We ran ωB97M-V//ωB97X-D3(BJ) on the gas-phase dissociative ionization e⁻ + GeH2Me → GeH2 + CH3⁺ + 2 e⁻ (remark: not checked against measurements) and found that its thermodynamic threshold energy at 0 K is 11.83 eV.
When the step along [0001] on the (10-10) surface of Ru (P63/mmc) (unreconstructed, terrace ending in a close pair of planes, one layer high, from the vicinal (4-1-30) surface with terraces 9.4 Å wide, lowest-energy edge termination in PBEsol, whose least coordinated atom is Ru with 7 neighbours) is calculated with r2SCAN+rVV10 on rescaled PBEsol geometries (remark: this method missed its lab check; run without spin, though a magnetic state lies lower), the step energy per repeat unit along the edge is 1108 meV and the step line energy is 260.4 meV/Å.
We ran r2SCAN+rVV10 on a perovskite cell of 4 SrTiO<sub>3</sub> units with 1 of its strontium atoms replaced by barium ((001) film at +2% biaxial strain, space group Pmm2, pseudocubic axes a ≤ b) (remark: this method missed its lab check; functionals give different space groups; for one orientation of the dopants; the cell is polar, so this may be a frozen ferroelectric's response; r2SCAN+rVV10 missed a lab check of how strain shifts anatase's soft mode; omits the quantum motion that keeps real SrTiO3 non-polar) and found that its soft phonon frequency for polarization along a is 117 1/cm, its frequency of the soft mode polarized along b is 117 1/cm, its frequency of the c-polarised soft phonon is 132 1/cm, its proportion of the ionic dielectric response along a arising from the soft phonon is 0.18, its soft-mode fraction of the ionic dielectric tensor component ε<sub>ion</sub>,bb is 0.18 and its relative contribution of the soft mode to the lattice dielectric constant along c is 0.23.
When the gas-phase oxidative addition Rh(acac) + Si2H6 → Rh(SiH3)2(acac) (acac: acetylacetonate) is calculated with ωB97M-V//ωB97X-D3(BJ) (remark: this method missed its lab check on transition metals' reaction enthalpies; a ground state's spin is unsure; a species has a lower, rearranged form; the bond is only partly broken in the product), the enthalpy change from reactants to products at 298 K is -218.7 kJ mol⁻¹, the reaction Gibbs free energy (T = 100 °C, p = 1 bar) is -151.2 kJ mol⁻¹, the reaction Gibbs free energy (T = 200 °C, p = 1 bar) is -132.6 kJ mol⁻¹, the reaction Gibbs free energy (T = 300 °C, p = 1 bar) is -114.0 kJ mol⁻¹ and the reaction Gibbs free energy (T = 400 °C, p = 1 bar) is -95.6 kJ mol⁻¹.
When the reaction HfCl4 → HfCl3* + Cl* (dissociative adsorption) on uncovered GaN(10-10) surface (periodic surface cell, 0.99 nm²) is calculated with rev-vdW-DF2//r2SCAN+rVV10 (remark: not checked against measurements), the E<sub>ads</sub> before reaction (negative = bound) is -3.43 eV and the reaction energy from separated reactants to product is -3.18 eV.
We ran LDA on Hf<sub>0.5</sub>Zr<sub>0.5</sub>O<sub>2</sub> (Pca2₁) doped with C at 6.25% of the cation sublattice (no applied stress, random alloy modelled by one Hf<sub>15</sub>Zr<sub>15</sub>C<sub>2</sub>O<sub>64</sub> SQS, single-domain, axis convention: 1 the longest axis, 3 parallel to P on the fluorite-referenced branch) (remark: not checked against measurements) and found that its C44 is 77 GPa, its C55 is 81 GPa and its C66 is 111 GPa.
When the gas-phase reaction WO2Me2 → WO2Me + Me is calculated with PBE0-D3(BJ), the W-C internuclear distance to the outgoing ligand in the undissociated reactant is 2.099 Å, the sum of Wiberg-Mayer bond orders to the leaving ligand is 0.86, the relaxed force constant of the cleaved bond, before cleavage is 254 N/m, the Bader fragment charge of the leaving ligand before dissociation is -0.38 e and the bond snapping energy (electronic, unrelaxed fragments) is 389 kJ mol⁻¹.
We ran r2SCAN+rVV10 on the reaction Si-H + HF → Si-F + H2 of one molecule with one Si-H bond in hydrogenated amorphous silicon, with 10% H (modelled as H12Si108) (at one 1.49 Å bond picked for a low transition state, with the attacked Si bonded to H at 1.49, H at 1.49, Si at 2.30 and Si at 2.30 Å, and the leaving H to Si at 1.49 Å, the 2nd of 2 such) (remark: a learned potential made the glass; some cells of the glass have a lower form) and found that its change in zero-point energy on forming the prereaction complex from the gas-phase molecule and the empty glass is 0.04 eV and its reaction zero-point correction ΔZPE (vs. free gas and empty glass, by-product outgassed) is -0.13 eV.
When the gas-phase dissociative ionization e⁻ + InH3(NMe3) → InH3 + NMe3⁺ + 2 e⁻ is calculated with B2GP-PLYP-D3(BJ)//ωB97X-D3(BJ) (remark: not checked against measurements), the thermodynamic threshold energy at 0 K is 8.70 eV.
We ran ωB97X-D3(BJ) on gaseous RuOBr (name: bromooxoruthenium) (remark: a ground state's spin is unsure) and found that its ruthenium–oxygen distance is 1.662 Å, its ruthenium–bromine distance is 2.359 Å and its angle Br-Ru-O is 123 °.
We ran LAK on r2SCAN geometries on an O vacancy holding two H (charge +1; as two H on metals; the missing O was bonded to 1 In and 3 Zn; nearest metals Zn at 1.8 Å, Zn at 1.9 Å, Zn at 2.1 Å, In at 2.6 Å and Ga at 3.2 Å) in amorphous oxide with a metal composition of In:Ga:Zn = 1:1:4 (remark: not checked against measurements; a learned potential made the glass; this form is never the stable one in HSE06) and found that its RMS field spread σ<sub>B</sub> of the whole In, Ga and H EPR hyperfine pattern about its center of gravity is 11.4 mT, its standard deviation of the complete electron paramagnetic resonance line shape from hyperfine coupling to all indium, gallium and hydrogen nuclei but the single largest contributor is 5.9 mT and its spin participation ratio (as a fraction of a cell of about 160 atoms) is 0.060.
We ran r2SCAN+rVV10 on tBuCOOH adsorbed on amorphous HfO2 with 6.7 OH per nm² (molecular adsorption, coverage 0.84 nm⁻²) (remark: one small patch, and a learned potential made the glass; at best metastable, as a reacted form is lower in r2SCAN+rVV10) and found that its min. d(O–Hf), adsorbate O to surface Hf is 2.28 Å, its shortest hydrogen-to-acceptor distance, O-H···O, with the H from the adsorbate is 1.51 Å, its maximum change in O–H bond length upon adsorption is 0.068 Å and its maximum change in C–O bond length upon adsorption is -0.055 Å.
When the sixth intermediate in the aqueous cleavage of the Si-N bond of Si(NH2)3-N(SiH3)2 (a cluster model of silicon nitride) by water (helped by HF) (3 further explicit waters, etchant at 1 mol/L, associative path; at this point: adduct) is calculated with ωB97M-V/SMD//B3LYP-D4, the Wiberg bond index of the Si–N bond to the leaving group is 0.40, the q<sub>IAO</sub>(central Si) is 1.72 e and the q<sub>IAO</sub>(leaving N) is -1.10 e.
When adsorbed CCHC on Ni(111) is calculated with rev-vdW-DF2, the minimum bond length from adsorbed-species carbon to surface nickel is 1.84 Å, the length of the C–C bond in the adsorbed state is 1.43 Å and the C-H bond length of the adsorbed species is 1.10 Å.
When the reaction SiMe2(NMe2)2 → SiMe2(NMe2)* + NMe2* (SiMe2(NMe2)2 = bis(dimethylamino)dimethylsilane) on clean (110) surface of tungsten (1.13 nm² slab cell, gas phase at 10 Pa) is calculated with transition-state theory on r2SCAN+rVV10 (remark: this method missed its lab check on sticking probabilities; crowded by its periodic images), the common logarithm of the net per-site reaction rate in s⁻¹ at 150 °C, competition from other reactions ignored is 4.3, the common logarithm of the net per-site reaction rate in s⁻¹ at 250 °C, competition from other reactions ignored is 4.3, the common logarithm of the net per-site reaction rate in s⁻¹ at 350 °C, competition from other reactions ignored is 4.2 and the common logarithm of the net per-site reaction rate in s⁻¹ at 450 °C, competition from other reactions ignored is 4.2.
When the aqueous cleavage of the Si-N bond of Si(NH2)2F-NHSiH3 (a cluster model of silicon nitride) by acetic acid (plus 3 explicit H2O, etchant conc. 1 M, proceeding associatively) is calculated with ωB97M-V/SMD//B3LYP-D4 (remark: this method missed its lab check; in ωB97M-V/SMD it lies below a neighboring minimum, so is no barrier from that side), the G(TS2) − G(separated reactants) for H transfer at 25 °C is -3.1 kJ mol⁻¹ and the free energy ΔG at 25 °C of transition state 5 (transfer of hydrogen) relative to the free reactants is -7.9 kJ mol⁻¹.
We ran r2SCAN+rVV10//rev-vdW-DF2 on the (310) face of NiSi<sub>2</sub> (nickel disilicide) (#225) (remark: not checked against measurements) and found that its surface energy per unit area is 1.72 J/m^2.
We ran HISS on 3:1:2 amorphous In-Sn-Zn oxide (In:Sn:Zn atomic ratio) (remark: a learned potential made the glass; not checked against measurements; larger cells give narrower gaps) and found that its calculated band gap counting localised tail states as part of the bands is 3.00 eV.
We ran DD-r2SCAN on a carbon-for-oxygen substitution in periclase (magnesium oxide) (ground-state configuration in each charge state) (remark: the supercell may bias an open shell's anisotropy; not checked against measurements) and found that its slope of defect formation energy vs. (001) biaxial tensile strain, charge state -1, Fermi level at VBM is -152 meV/%, its minimum ∂E<sub>form</sub>/∂ε over orientations, uniaxial tension along [110] with lateral relaxation, charge state -1, Fermi level at E<sub>v</sub> is -94 meV/% and its maximum strain derivative of the defect formation energy over orientations, uniaxial tension along [110], charge state -1, Fermi level at the VBM is -49 meV/%.
When interstitial H in Mo3Si (Pm-3n) (most stable site, H next to 4 Mo) is calculated with r2SCAN, the minimum H-Mo distance is 1.80 Å and the H offset from the nearest ideal Mo position is 1.73 Å.
We ran HSE06 on V_O with 2 N substituting for 2 adjacent O, near the amorphous HfO<sub>2</sub>/amorphous In<sub>2</sub>O<sub>3</sub> interface (d<sub>int</sub> = 1.3 Å (in a-In<sub>2</sub>O<sub>3</sub>, from interface #1)) (remark: one site in one model) and found that its total spin magnetic moment (q = +1) is 1 μB and its peak single-atom spin from Hirshfeld population analysis, on N, in the +1 charge state is 0.72 μB.
We ran r2SCAN on W migration by the interstitial mechanism in Ti5Si3 (P63/mcm) and found that its local magnetic moment on W in the most stable configuration is 0.0 μB, its relaxation volume in the lowest-energy state is 17.8 Å3, its shortest W-Ti distance in the lowest-energy state is 2.64 Å and its shortest W-Si distance in the lowest-energy state is 2.83 Å.
When the aqueous equilibrium [In(C6H4O2)(H2O)4]⁺ ⇌ [In(C6H4O2)(OH)(H2O)3] + H⁺ (ligand, in any protonation state: catecholate) is calculated with LC-ωPBE-D3(BJ)/SMD//B3LYP-D4 with no outer waters and a literature proton hydration energy (remark: the same calculation in ωB97M-V/SMD missed its lab check; the method's mean absolute error on like measurements is 4.1 log units), the pKa (25 °C) is 4.8.
When the gas-phase ion-pair process e⁻ + InCl<sub>2</sub>(OH) → InCl<sub>2</sub>⁺ + OH⁻ + e⁻ is calculated with CCSD(T)//ωB97X-D3(BJ) (remark: not checked against measurements), the thermodynamic threshold energy at 0 K is 9.90 eV.
When a complex of a tantalum-for-molybdenum substitution and a nitrogen-for-sulfur substitution in molybdenite (molybdenum disulfide) (#194) (2H polytype, at the measured lattice, charge 0, Cs symmetry, local vibrational mode: the 4th highest of 4, mostly of atoms other than the defect's N, in a phonon gap) is calculated with r2SCAN, the squared amplitude of the normalized mass-weighted eigenvector on a Mo atom 2.00 Å from the defect N is 0.19, the squared amplitude of the normalized mass-weighted eigenvector on a Mo atom 1.99 Å from the defect N is 0.18, the fraction of the mode's kinetic energy on a nearby Mo atom (largest contribution among 3 such atoms) is 0.08, the kinetic energy fraction of the mode localized on a S atom near the defect is 0.07, the fraction of the mode's kinetic energy on a nearby Mo atom (2nd largest contribution among 3 such atoms) is 0.06 and the squared amplitude of the normalized mass-weighted eigenvector on a nearby Mo atom (3rd largest value among 3 such atoms) is 0.06.
When thermal ALD of PtSi on Si-terminated PtSi(011) (axes b < a < c) from PtF6, then SiH2Cl2 (doses: 10 Pa for 2 s then 100 Pa for 10 s, with 5 s purges) is calculated with a mean-field microkinetic model on optB88-vdW//rev-vdW-DF2 (worse than guessing on published processes) (remark: this model missed its lab check; saturation is unsure, as dense layers rebuild the surface; no growth of PtSi; that may be false, as this functional puts deposition too far uphill), the net Pt loading per cycle at T = 100 °C is 0.00 atoms/nm², the net Si loading per cycle at T = 100 °C is 0.00 atoms/nm², the net Pt loading per cycle at T = 200 °C is 0.00 atoms/nm², the net Si loading per cycle at T = 200 °C is 0.00 atoms/nm², the net Pt loading per cycle at T = 300 °C is 0.00 atoms/nm² and the net Si loading per cycle at T = 300 °C is 0.00 atoms/nm².
We ran transition-state theory on optB88-vdW//r2SCAN+rVV10 on trimethylindium adsorbed on a full inhibitor layer of (dimethylamino)trimethylsilane (bound by SiMe3(NMe2) + H* → SiC3H9* + C2H7N; 2.8 per nm²) on amorphous SiO2 with 4.1 OH per nm² (1.45 nm² cell, gas at 10 Pa) (remark: not checked against measurements; one patch of a glass that a learned potential made; the slab has a lower form; with estimated vibrations) and found that its log10 of the equilibrium fractional coverage of the molecular (non-dissociated) precursor state at 250 °C, ignoring its reactions is -6.1.
We ran r2SCAN on PBEsol geometries on randomly distributed C vacancies in TaC (tantalum carbide) (#225) (6% of C sites, equivalent to 2.9 per 100 total lattice sites) and found that its g(E<sub>F</sub>), electronic density of states per atom at the Fermi level is 0.29 states/(eV atom).
We ran B2GP-PLYP-D3(BJ)//ωB97X-D3(BJ) on the gas-phase dissociative electron attachment e⁻ + ZnH(OSiMe3) → ZnH + OSiMe3⁻ (remark: not checked against measurements) and found that its thermodynamic threshold energy at 0 K is 1.74 eV.
We ran PBE0-D3(BJ) on r2SCAN+rVV10 geometries on one Xe atom in hydrogenated amorphous silicon nitride (a-SiN:H, 20 at.% H, Si<sub>44</sub>N<sub>62</sub>H<sub>26</sub> supercell) (at the diffusion-path bottleneck for a single cell, surrounding ring of 7 Si and 7 N, nearest atom of the undisturbed glass 1.38 Å from the centre, closest gas–glass pair Xe–H at 2.28 Å) (remark: not checked against measurements; the glass is a bond-switching model; bonds of the glass change) and found that its permeation energy barrier ΔE<sub>perm</sub> (top of the easiest pathway through the glass, with the free gas as zero) is 5.83 eV.
When an O atom (bonded to 2 In and 2 Zn; 3.90 Å from the defect) at an O vacancy (charge +2; the missing O was bonded to 1 In and 3 Zn; nearest metals Zn at 2.2 Å, In at 2.3 Å, Zn at 2.5 Å, Zn at 2.5 Å and Zn at 3.4 Å) in amorphous oxide with a metal composition of In:Ga:Zn = 3:1:2 is calculated with r2SCAN (remark: not checked against measurements; a learned potential made the glass; without the cell's charged background, about 0.2 eV higher per unit of positive charge; with the core hole its sign may differ), the initial-state oxygen 1s core-electron binding energy minus its mean value in the film without defects is 0.20 eV and the defect-induced initial-state shift in the O 1s binding energy of the same atom is 0.06 eV.
We ran ωB97M-V//ωB97X-D3(BJ) on gaseous Co(CO)2(NO)(PH3) (name: dicarbonyl(nitrosyl)(phosphine)cobalt) (remark: spin-contaminated) and found that its energy of the relaxed cation relative to the cation at the neutral geometry is -0.88 eV and its energy change of the anion on relaxation from the neutral geometry is -0.42 eV.